ordered Hf0.5Ti1.5CAs(11-20) in #156, 6.4 Å thick by HSE06 -> calculated energy band gap 0.00 eV
Ge1 S1 Y1 in #129 by r2SCAN+D3(BJ) -> calculated energy band gap 0.00 eV
GeO2 in Pnma, (100) surface, 9.7 Å film by r2SCAN -> calculated energy band gap 3.19 eV; vs measured: bulk GeO2 (amorphous): optical gap = 5.6 eV (absorption edge, fused glass)
Cs6RbKAu4P4 in Cm by PBEsol -> calculated energy band gap 0.66 eV
ordered HgS0.5Te0.5(1 1 0) in #122, 4.4 Å thick by PBEsol -> calculated energy band gap 1.28 eV
Ni1 Zn3 Zr2, slab cut parallel to the (10-10) plane, approximately 9 Å thick, indexed in the unit cell of the ordered structure by HSE12 -> calculated energy band gap 0.00 eV
Al1 Si1 Y1(10-10) in #189, 18.1 Å thick by LDA -> calculated energy band gap 0.00 eV
Ag1 Ba1 Zn2 in #166 by r2SCAN -> calculated energy band gap 0.00 eV
Nb2 V1 W1(1 1 0) in #225, 4.5 Å thick by HSE12s+SOC -> calculated energy band gap 0.00 eV
Ag1 Hf1 Mg1 Zr1, slab cut parallel to the (110) plane, roughly 9 angstroms thick by HSE06 -> calculated energy band gap 0.00 eV
PbSnS2 in C2/m, (010) surface, 4.1 Å film by r2SCAN+SOC -> calculated energy band gap 1.54 eV; vs measured: bulk PbSnS2 (Pnma): optical gap = 1.05 eV
ordered CdS0.75Te0.25(11-20) in #160, 8.5 Å thick by HISS+SOC -> calculated energy band gap 2.41 eV